Simulation summary

According to PBEsol on HSE06 geometries, Sr on Hf's site next to Ta on Hf's site in HfZrO4 (Pc) (polar orthorhombic phase, Hf and Zr in alternate (001) planes, charge -2, spin 1/2, about C1 symmetry, nucleus: Ta with 7 O at 2.02 to 2.33 Å, part of the defect and with the most spin) (remark: transition-metal guests' couplings missed their lab check; much of the isotropic part may be the PAW potential's error; the PAW potential made test molecules' isotropic parts too large; the orbital term is left out, and may be large; the isotropic part lacks core polarization) has an isotropic ¹⁸¹Ta hyperfine coupling a of -238 MHz.